Q: What does PBE+D3(BJ) give for a free-standing 2D crystal of LaLuTe₆ in Amm2 (layer number N = 1) (remark: doubtful)?
A: The E_vac − EF is 4.8 eV.

Task: estimate the PBEsol result for the (100) orthorhombic tungsten phosphide surface (5.7 Å thin film).
Answer: E_vac − EF 5.1 eV

Q: What does MS2 give for a sheet of VAsBr in P3m1 (2 layers) (remark: doubtful)?
A: The E_vac − EF is 3.8 eV.

Task: estimate the PBEsol result for the (100) Mo₂Ta₂CN surface in I4̄m2 (6.5 Å thin film).
Answer: E_vac − EF 4.2 eV

Q: What does r2SCAN give for the (001) surface of Ti3O5 in Cmcm (9.9 Å film) (remark: doubtful)?
A: The E_vac − EF is 3.0 eV.

Q: What does r2SCAN give for a (110) slab of WGeSi (thickness ~14 Å, Pt replacing the outermost Ge atoms)?
A: The E_vac − EF is 5.0 eV.

Q: What does LDA give for the (001) surface of Ta2NbGe6 in C222 (13.6 Å film)?
A: The E_vac − EF is 4.7 eV.

Task: estimate the PBE result for the (001) C49-titanium disilicide surface (3.6 Å thin film).
Answer: E_vac − EF 4.1 eV
Experiment gives TiSi2 (Fddd) a work function of 3.95 eV.

Q: What does PBEsol give for the (0001) surface of BaSr4 in R-3m (17.2 Å film)?
A: The E_vac − EF is 2.6 eV.

Task: estimate the r2SCAN+rVV10 result for the (010) Cu₂AgNi surface in P2₁/m (7.9 Å thin film).
Answer: E_vac − EF 4.4 eV

Q: What does PBEsol give for the (100) VScSi₂ surface in Pmn2₁ (5.4 Å thin film)?
A: The E_vac − EF is 3.9 eV.

Q: What does optB88-vdW give for the (112̄0) TaSiC₂ surface in R3m (8.0 Å thin film)?
A: The E_vac − EF is 4.4 eV.

Q: What does PBE+D4 give for the (110) Cu₂SrN₂ surface in P2/m (12.5 Å thin film)?
A: The E_vac − EF is 2.9 eV.

Task: estimate the PBE result for the (110) surface of beta-brass (CuZn) in Pm-3m (12.5 Å film).
Answer: E_vac − EF 4.6 eV

Q: What does RPBE give for the (100) IrVO₄ surface in Cmmm (12.6 Å thin film)?
A: The E_vac − EF is 5.8 eV.

Task: estimate the PBE result for the (112̄0) CrTiC₂ surface in R3̄m (8.8 Å thin film) (remark: doubtful).
Answer: E_vac − EF 4.1 eV

Task: estimate the revPBE result for the (010) surface of Rh2Sn in Pnma (8.4 Å film).
Answer: E_vac − EF 4.2 eV

Task: estimate the optB88-vdW result for the (100) surface of ZrCuInBi in P4/nmm (6.3 Å film).
Answer: E_vac − EF 4.0 eV

Task: estimate the PBEsol result for the (001) AlMoB MAB phase surface (9.3 Å thin film).
Answer: E_vac − EF 4.4 eV

Q: What does PBE give for the (11-20) surface of VTaC2 in R-3m (9.2 Å film)?
A: The E_vac − EF is 4.1 eV.

Q: What does PBE give for a (100) film of MnP (about 8 Å thick, with Te for the outermost P)?
A: The E_vac − EF is 4.5 eV.

Task: estimate the PBE result for the (001) surface of HfPdSi in Pnma (11.4 Å film).
Answer: E_vac − EF 3.9 eV

Q: What does r2SCAN give for a (10-10) film of Ru (about 12 Å thick, with Cu for the outermost Ru)?
A: The E_vac − EF is 5.0 eV.

Task: estimate the PBEsol result for the (100) monoclinic tungsten diphosphide surface (11.1 Å thin film).
Answer: E_vac − EF 4.7 eV

Q: What does PBE give for the (110) Al₂Ru surface in I4/mmm (4.4 Å thin film)?
A: The E_vac − EF is 4.4 eV.

Task: estimate the r2SCAN result for the (010) GeSi₂C₂Sn surface in Cm (5.1 Å thin film).
Answer: E_vac − EF 5.1 eV

Task: estimate the PBEsol result for the (111) face-centered cubic nickel surface (4.0 Å thin film).
Answer: E_vac − EF 5.2 eV
In the lab, it shows a work function of 5.22 eV (fcc, single crystal, (111) face, thermionic emission).

Q: What does PBEsol give for the (110) L10 FeNi surface in P4/mmm (5.2 Å thin film)?
A: The E_vac − EF is 4.8 eV.

Q: What does BLYP give for the (0001) surface of Cu3Sn in P63/mmc (4.3 Å film)?
A: The E_vac − EF is 3.9 eV.

Task: estimate the PBE result for the (11-20) surface of TiMoC in P3m1 (7.5 Å film).
Answer: E_vac − EF 3.0 eV

Q: What does r2SCAN give for the (010) surface of CSi7 in Cm (7.3 Å film)?
A: The E_vac − EF is 5.0 eV.

Q: What does PBE give for the (110) surface of rock-salt TiN in Fm-3m (7.4 Å film)?
A: The E_vac − EF is 3.1 eV.
When TiN (Fm-3m) is measured, the work function is 3.74 eV (approximate value).